Calculated properties

According to HSE06+D3(BJ)//r2SCAN+rVV10, W_6 on the (101) surface of α-cristobalite SiO2 bearing 4.9 F atoms per nm² (most stable structure located, not reacted with the substrate) (remark: the same calculation in r2SCAN+rVV10 missed its lab check; a much lower form may have been missed; rests on an intact structure that is metastable against reacting with the surface) has an energy to split into supported clusters of 4 and 2 atoms of 8.22 eV.

At the HSE06+D3(BJ)//r2SCAN+rVV10 level, monolayer WSe2 with an adsorbed Ni_6 cluster (most stable structure located, not reacted with the substrate) (remark: the same calculation in r2SCAN+rVV10 missed its lab check; rests on an intact structure that is metastable against reacting with the surface) shows an energy to split into supported clusters of 4 and 2 atoms of 1.89 eV.